Calculated properties

MgZnS2 (space group P3m1) by HSE06 -> electronic permittivity 4.40, refractive index 2.10, birefringence 0.008, reflectance below the gap 0.126, electronic polarisability 10.7 Å³ per formula unit
F₉K₅Th (space group No. 36) by r2SCAN -> electronic permittivity 2.06, ionic permittivity 5.97, refractive index 1.44, birefringence 0.014, reflectance below the gap 0.032, electronic polarisability 16.5 Å³ per formula unit [experimental value: F9K5Th (phase not stated): refractive index 1.403 (at 589 nm, middle principal value)]